## gaseous InMeBr2⁺, doublet, cation of: dibromo(methyl)indium
ωB97X-D3(BJ) results
zero-point energy EZP: 1.027 eV
lowest harmonic vibrational frequency: 24 cm⁻¹
highest normal-mode frequency (harmonic): 3211 cm⁻¹

## gaseous ZnCl2(CO)⁺, doublet, cation of: carbonyldichlorozinc
ωB97X-D3(BJ) results
zero-point energy EZP: 0.265 eV
lowest harmonic vibrational frequency: 50 cm⁻¹
highest normal-mode frequency (harmonic): 2393 cm⁻¹

## gaseous AuH, name: gold monohydride
ωB97X-D3(BJ) results
zero-point energy EZP: 0.139 eV
harm. freq.: 2236 cm⁻¹

## gaseous GeCl2(C2H4)⁺, doublet, cation of: dichloro(ethylene)germanium
ωB97X-D3(BJ) results
zero-point energy EZP: 1.538 eV

## gaseous B(NHMe)3⁺, doublet, cation of: tris(methylamino)borane
ωB97X-D3(BJ) results
zero-point energy EZP: 4.602 eV

## gaseous ZrCl3(acac)⁺, doublet, cation of: (acetylacetonato)trichlorozirconium
ωB97X-D3(BJ) results
zero-point energy EZP: 3.136 eV

## gaseous InMe(PH3)⁺, doublet, cation of: methyl(phosphine)indium
ωB97X-D3(BJ) results
zero-point energy EZP: 1.675 eV

## gaseous SiBr2I2, name: dibromodiiodosilane
ωB97X-D3(BJ) results
zero-point energy EZP: 0.134 eV
lowest harmonic vibrational frequency: 69 cm⁻¹
highest normal-mode frequency (harmonic): 505 cm⁻¹

## gaseous SH(NMe2)⁺, doublet, cation of: (dimethylamido)hydridosulfur
ωB97X-D3(BJ) results
zero-point energy EZP: 2.513 eV

## gaseous thiophene⁺, doublet, cation of: thiophene
ωB97X-D3(BJ) results
zero-point energy EZP: 1.804 eV

## gaseous Ir(OH)2⁻, triplet, anion of: dihydroxoiridium
ωB97X-D3(BJ) results
zero-point energy EZP: 0.667 eV
lowest harmonic vibrational frequency: 146 cm⁻¹
highest normal-mode frequency (harmonic): 3836 cm⁻¹

## gaseous V(CF3)Cl3, name: trichloro(trifluoromethyl)vanadium
ωB97X-D3(BJ) results
zero-point energy EZP: 0.487 eV
lowest harmonic vibrational frequency: 57 cm⁻¹
highest normal-mode frequency (harmonic): 1159 cm⁻¹

## gaseous SnH(OMe)⁺, doublet, cation of: hydrido(methoxo)tin
ωB97X-D3(BJ) results
zero-point energy EZP: 1.266 eV
lowest harmonic vibrational frequency: 51 cm⁻¹
highest normal-mode frequency (harmonic): 3181 cm⁻¹

## gaseous NiHCl⁻, doublet, anion of: chlorohydridonickel
ωB97X-D3(BJ) results
zero-point energy EZP: 0.182 eV

## gaseous TeH(SH)⁺, doublet, cation of: hydrido(sulfanyl)tellurium
ωB97X-D3(BJ) results
zero-point energy EZP: 0.452 eV

## gaseous VI2, name: vanadium diiodide
ωB97X-D3(BJ) results
zero-point energy EZP: 0.036 eV

## gaseous CrO2(OH)2⁻, doublet, anion of: dihydroxodioxochromium
ωB97X-D3(BJ) results
zero-point energy EZP: 0.907 eV
lowest harmonic vibrational frequency: 124 cm⁻¹
highest normal-mode frequency (harmonic): 3890 cm⁻¹

## gaseous Ta(NtBu)(NH2)2⁻, singlet, anion of: diamido(tert-butylimido)tantalum
ωB97X-D3(BJ) results
zero-point energy EZP: 4.721 eV

## gaseous SiHClI⁻, singlet, anion of: chloroiodosilyl radical
ωB97X-D3(BJ) results
zero-point energy EZP: 0.265 eV

## gaseous HfMeF2, name: difluoro(methyl)hafnium
ωB97X-D3(BJ) results
zero-point energy EZP: 1.017 eV
lowest harmonic vibrational frequency: 51 cm⁻¹
highest normal-mode frequency (harmonic): 3121 cm⁻¹

## gaseous Ru(O2CH)3⁺, triplet, cation of: tris(formato)ruthenium
ωB97X-D3(BJ) results
zero-point energy EZP: 2.013 eV

## gaseous VOCl3⁻, doublet, anion of: trichlorooxovanadium
ωB97X-D3(BJ) results
zero-point energy EZP: 0.183 eV
lowest harmonic vibrational frequency: 57 cm⁻¹
highest normal-mode frequency (harmonic): 1122 cm⁻¹

## gaseous Mo(NtBu)2Me⁻, singlet, anion of: bis(tert-butylimido)(methyl)molybdenum
ωB97X-D3(BJ) results
remark: a ground state's spin is unsure
zero-point energy EZP: 7.798 eV

## gaseous BiPh⁺, doublet, cation of: phenylbismuth
ωB97X-D3(BJ) results
zero-point energy EZP: 2.465 eV